Computed values

Crystal  System  Theory  Remark  Result
Si–O bond cleavage in Si(OH)F₂-OSi(OH)₃ (a cluster model of SiO₂) by aqueous F⁻ in the presence of NH₄⁺  3 further explicit waters, etchant at 1 mol/L, its parts already together, associative path  LC-ωPBE-D3(BJ)/SMD//B3LYP-D4  this method missed its lab check; the change with temperature is unreliable  log10 of the Eyring rate constant per bond (s⁻¹) at 80 °C and 1 M preassociated etchant 3.5
titanium silicate model compound Si(OH)₃-OTi(OH)₃ undergoing Si–O cleavage by HF₂⁻ in aqueous medium  3 further explicit waters, etchant at 1 mol/L, associative path  LC-ωPBE-D3(BJ)/SMD//B3LYP-D4  this method missed its lab check; the change with temperature is unreliable; the metal has fewer neighbors than in many solids, so may react far more easily than its film; the metal may hold too few waters; forms with a further bridge, which can be much lower, were left out  log10 of the reaction rate per bond in 1/s from the Eyring equation at 80 °C with 1 M etchant 5.9
Si–O bond cleavage in Si(OSiH₃)₂F-OSiH₃ (a cluster model of SiO₂) by F⁻ in aqueous solution  3 further explicit waters, etchant at 1 mol/L, associative path  r2SCAN-D4/SMD//B3LYP-D4  this method missed its lab check; rough, as its top isn't a saddle  log10 of the reaction rate per bond in 1/s from the Eyring equation at 25 °C with 1 M etchant 1.5
HCl-induced splitting of GaCl₂(H₂O)-NHGa(OH)₂(H₂O) (GaN model cluster) at its Ga–N bond under aqueous conditions  3 further explicit waters, etchant at 1 mol/L, its parts already together, a path on which the metal first binds the new group  ωB97M-V/C-PCM//B3LYP-D4  this method missed its lab check; the change with temperature is unreliable; the metal has fewer neighbors than in many solids, so may react far more easily than its film; the metal may hold too few waters; ωB97M-V's barriers on metals are below measured ones; forms with a further bridge, which can be much lower, were left out  log10 of the Eyring rate constant per bond (s⁻¹) at 80 °C and 1 M preassociated etchant 3.7
breaking of the Si-Ge bond in a cluster model of SiGe, SiH(OH)₂-GeH₃, by HF with H₃O⁺ participation in the aqueous phase  3 further explicit waters, etchant at 1 mol/L, its parts already together, associative path  PBE0-D3(BJ)/SMD//B3LYP-D4  this method missed its lab check; the change with temperature is unreliable; ωB97M-V's barriers for Ge and SiGe are far above those from measured etch rates  log10 of the Eyring rate constant per bond (s⁻¹) at 80 °C and 1 M preassociated etchant -0.4
breaking of the Si-O bond in a cluster model of SiGe, SiH(GeH₃)₂-OH, by HF with H₃O⁺ participation in the aqueous phase  3 further explicit waters, etchant at 1 mol/L, its parts already together, associative path  r2SCAN-D4/SMD//B3LYP-D4  this method missed its lab check; the change with temperature is unreliable  log10 of the Eyring rate constant per bond (s⁻¹) at 80 °C and 1 M preassociated etchant 4.3
the aqueous cleavage of the Si-O bond of Si(CH3)F2-OSiH3 (a cluster model of a low-k organosilicate) by OH⁻  3 further explicit waters, etchant at 1 mol/L, associative path  DLPNO-CCSD(T)/CBS//B3LYP-D4 plus ωB97M-V/SMD solvation  this method missed its lab check; the change with temperature is unreliable  log10 of the reaction rate per bond in 1/s from the Eyring equation at 80 °C with 1 M etchant 4.5
the aqueous cleavage of the Sn-O bond of Sn(CH3)2(OH)-OSn(OH)2CH3 (a cluster model of a tin-oxo resist) by H3PO4  3 further explicit waters, etchant at 1 mol/L, a path on which the metal first binds the new group  LC-ωPBE-D3(BJ)/SMD//B3LYP-D4  this method missed its lab check; the change with temperature is unreliable; rough, as its top isn't a saddle; the metal has fewer neighbors than in many solids, so may react far more easily than its film; the metal may hold too few waters; ωB97M-V's barriers on metals are below measured ones; forms with a further bridge, which can be much lower, were left out  log10 of the reaction rate per bond in 1/s from the Eyring equation at 80 °C with 1 M etchant 8.2; log10 of the reaction rate per bond in 1/s from the Eyring equation at 160 °C with 1 M etchant 9.0
aqueous cleavage of the Ge-Si bond of GeH-Si at a corner of a ten-atom cage cut from silicon and capped with H, as on a (111) face, with Si elsewhere (a cluster model of SiGe) by OH⁻  3 further explicit waters, etchant at 1 mol/L, direct path with no adduct  ωB97M-V/C-PCM//B3LYP-D4  this method missed its lab check; the change with temperature is unreliable; ωB97M-V's barriers for Ge and SiGe are far above those from measured etch rates  log10 of the reaction rate per bond in 1/s from the Eyring equation at 80 °C with 1 M etchant -7.6
oxidation of the Si-Si bond in the SiH₃-SiH₃ cluster (a model for silicon) by H₂SO₅ in aqueous medium  3 further explicit waters, etchant at 1 mol/L, its parts already together, one-step oxidation  ωB97M-V/C-PCM//B3LYP-D4  this method missed its lab check; the change with temperature is unreliable; another saddle is lower in this method  log10 of the Eyring rate constant per bond (s⁻¹) at 80 °C and 1 M preassociated etchant -11.1; log10 of the Eyring rate constant per bond (s⁻¹) at 130 °C and 1 M preassociated etchant -9.1
aqueous oxidation of the Si-Si bond of SiF3-SiH2CH3 (a cluster model of carbon-doped silicon) by H2O2  3 further explicit waters, etchant at 1 mol/L, multistep oxidation  ωB97M-V/C-PCM//B3LYP-D4  this method missed its lab check; the change with temperature is unreliable  log10 of the reaction rate per bond in 1/s from the Eyring equation at 80 °C with 1 M etchant -1.1
neutral Si–O bond hydrolysis in Si(OSiH₃)F₂–OSiH₃ (SiO₂ cluster model) in water  2 further explicit waters, in pure water, associative path  ωB97M-V/C-PCM//B3LYP-D4  this method missed its lab check; the change with temperature is unreliable  log10(k_Eyring/s⁻¹) per bond at 80 °C in pure water 1.7; log10(k_Eyring/s⁻¹) per bond at 160 °C in pure water 1.9
hydrolysis of B-N in B(OH)₂-NHBH₂ (boron nitride cluster model) in aqueous solution  3 further explicit waters, in pure water, associative path  ωB97M-V/SMD//B3LYP-D4  this method missed its lab check; the change with temperature is unreliable; a lower path may exist  log10(k_Eyring/s⁻¹) per bond at 80 °C in pure water -3.4; log10(k_Eyring/s⁻¹) per bond at 160 °C in pure water -1.8
silicon–hydrogen bond cleavage by the OH⁻ ion in water for silicon modeled as a Si(SiH₃)₃-H cluster  2 further explicit waters, etchant at 1 mol/L, associative path  LC-ωPBE-D3(BJ)/SMD//B3LYP-D4  this method missed its lab check; the change with temperature is unreliable  log10 of the reaction rate per bond in 1/s from the Eyring equation at 80 °C with 1 M etchant 0.9
the aqueous cleavage of the B-O bond of B(OH)F-OSi(OH)3 (a cluster model of borosilicate glass) by water (helped by NH3)  3 further explicit waters, etchant at 1 mol/L, associative path  r2SCAN-D4/SMD//B3LYP-D4  this method missed its lab check; the change with temperature is unreliable  log10 of the reaction rate per bond in 1/s from the Eyring equation at 80 °C with 1 M etchant 5.8
the aqueous cleavage of the Si-C bond of Si(OH)3-CH3 (a cluster model of a low-k organosilicate) by acid hydrolysis with H3O⁺  2 further explicit waters, etchant at 1 mol/L, dissociative path  DLPNO-CCSD(T)/CBS//B3LYP-D4 plus ωB97M-V/SMD solvation  this method missed its lab check; the change with temperature is unreliable; probably too high, as the hydronium must stay beside the bond  log10 of the reaction rate per bond in 1/s from the Eyring equation at 80 °C with 1 M etchant -13.8; log10 of the reaction rate per bond in 1/s from the Eyring equation at 160 °C with 1 M etchant -10.3